We ran PBE+D3(BJ) on ordered GaTe0.25Se0.75 (space group P2/m) ((001) in-plane biaxial strain of +1.5%) and found that its volume per atom is 26 Å3/atom.

When ZrHf2TiO8 (space group C222) is calculated with GGA-PBE, the volume per atom is 14 Å3/atom.